Simulation summary

With r2SCAN, we obtain for PbCd$_2$HgSe$_4$ (I-42m, no. 121) a hole effective mass m$_h$* harmonically averaged over directions of 1.006 m_0, an isotropic shear modulus μ (Hill approximation) of 4.48 GPa, a Hill-averaged Young's modulus of 13.01 GPa, a single-crystal elastic constant C11 of 53.59 GPa, a single-crystal elastic constant C12 of 41.76 GPa and a single-crystal elastic constant C13 of 42.18 GPa.

With r2SCAN, we obtain for Sn3Si3N8 (Imm2) a hole effective mass m$_h$* harmonically averaged over directions of 0.734 m_0, an isotropic shear modulus μ (Hill approximation) of 118.7 GPa, a Hill-averaged Young's modulus of 304.5 GPa, a Hill-averaged Poisson ratio of 0.283, an estimated Vickers hardness (empirical correlation) of 17.92 GPa and a longitudinal wave velocity of the polycrystalline aggregate of 7.999 km/s.